Calculated properties

We ran rev-vdW-DF2 on a cluster of 5 Mg atoms on the clean β-Si$_3$N$_4$(0001) surface (most stable cluster geometry obtained, surface reaction not included) (remark: the same calculation in r2SCAN+rVV10 missed its lab check; an atom lies within the surface; a cluster changed between flat and heaped in this method; the surface is metastable, as it has a lower form; the flat form isn't level) and found that its energy per atom relative to the bulk metal is -1.45 eV, its binding energy per atom against free atoms (positive if bound) is 2.83 eV and its energy to split into adsorbed clusters of 3 and 2 atoms is -0.55 eV.
When Pd3 cluster on freestanding monolayer MoS$_2$ with one in 16 top S atoms missing (most stable cluster geometry obtained, surface reaction not included) is calculated with r2SCAN+rVV10 (remark: this method missed its lab check; this method wrongly makes the bulk metal magnetic; the flat form isn't level), the energy per atom relative to the bulk metal is 1.03 eV.
We ran PBEsol on Al_2 cluster on TiN(111) with F at 100% of the next-layer N sites (most stable cluster geometry obtained, surface reaction not included) (remark: the same calculation in r2SCAN+rVV10 missed its lab check; rests on an intact structure that is metastable against reacting with the surface; an idealized termination) and found that its energy per atom relative to the bulk metal is 2.60 eV and its binding energy per atom against free atoms (positive if bound) is 1.21 eV.
We ran r2SCAN+rVV10 on cobalt cluster (n = 5) on a monolayer MoTe$_2$ support (most stable cluster geometry obtained, surface reaction not included) (remark: this method missed its lab check; an atom lies within the surface; rests on an intact structure that is metastable against reacting with the surface; the reference is hcp Co, though this method puts fcc lower) and found that its energy per atom relative to the bulk metal is 2.00 eV.
We ran PBEsol on a 2-atom Pd cluster on bare Si(100), with buckled dimers (p(2×2)) (lowest form found, unreacted with the surface) (remark: the same calculation in r2SCAN+rVV10 missed its lab check; an atom lies within the surface) and found that its energy per atom relative to the bulk metal is -0.14 eV and its binding energy per atom against free atoms (positive if bound) is 4.58 eV.
We ran r2SCAN+rVV10 on a 3-atom Ti cluster on bare monoclinic HfO2(-111) (lowest form found, unreacted with the surface) (remark: this method missed its lab check) and found that its energy per atom relative to the bulk metal is 1.35 eV and its binding energy per atom against free atoms (positive if bound) is 3.52 eV.
When cluster of 2 Pd atoms on Ag(111) (most stable cluster geometry obtained, surface reaction not included) is calculated with r2SCAN+rVV10 (remark: this method missed its lab check; this method wrongly makes the bulk metal magnetic), the energy per atom relative to the bulk metal is 1.16 eV.
We ran PBEsol on a 5-atom zinc cluster supported on monolayer SnS$_2$ in the 1T phase (most stable cluster geometry obtained, surface reaction not included) (remark: the same calculation in r2SCAN+rVV10 missed its lab check; rests on an intact structure that is metastable against reacting with the surface) and found that its energy per atom relative to the bulk metal is 0.68 eV, its binding energy per atom against free atoms (positive if bound) is 0.90 eV and its energy to split into adsorbed clusters of 3 and 2 atoms is 0.23 eV.